Simulation summary

Calculations on FeNaO<sub>2</sub> [C2/m] (+2% uniaxial strain along [001]) with DFT-PBEsol (remark: doubtful) yield a cell length b of 2.947 Å and a mean NN distance of 2.091 Å.